DFT results

Formula & Symmetry & System & Method & Remark & Result & expt. \\
\hline
Ni & - & - & r2SCAN & - & lattice constant a 3.480 Å & a = 3.52 Å (fcc, 298 K) \\
Ir2 Mg1 Nb2 & P4/mbm, no. 127 & - & PET-OMat-S (machine-learned potential) & - & energy of formation -0.39 eV/atom & - \\
Mg2 Pt3 Ta1 & P4/mmm, no. 123 & Zn dopant on a Mg site (ZnMg), on 1 of 8 sublattice sites & r2SCAN & - & substitution energy 0.41 eV & - \\
B2 O6 U1 & C2/c, no. 15 & atomically thin sheet, layer count 2 & rVV10 & - & cleavage energy 0.43 J/m2 & - \\
Ba1 Ca1 Se4 Sr2 & P2/m, no. 10 & Sb dopant on a Se site (SbSe) (next to 2 Ba, 1 Ca and 3 Sr), on 1 of 16 sublattice sites & r2SCAN+D3(BJ)-ATM & - & substitution energy 3.70 eV & - \\
Ge2 Ni5 Ru2 Si2 & P3m1, no. 156 & neutral Ni vacancy (VNi) (next to 3 Ge, 5 Ni, 3 Ru and 3 Si), 33-atom cell, chemical potentials of the pure elements & HSE06 & doubtful: it includes the strain energy of another functional's geometry & defect formation energy 1.40 eV & - \\
Al16 Ir7 Ti6 & Fm$\bar{3}$m, no. 225 & Au dopant on an Ir site (AuIr) (site 1 of 2), on 1 of 7 sublattice sites & r2SCAN & - & density of states within about 0.4 eV of the Fermi level 0.388 states/eV per atom & - \\
C1 Sc2 Se1 & R3m, no. 160 & (11$\bar{2}$0) face, t$_{film}$ = 5.6 Å & optB86b-vdW & doubtful: it includes the strain energy of another functional's geometry & surface energy 0.94 J/m2 & - \\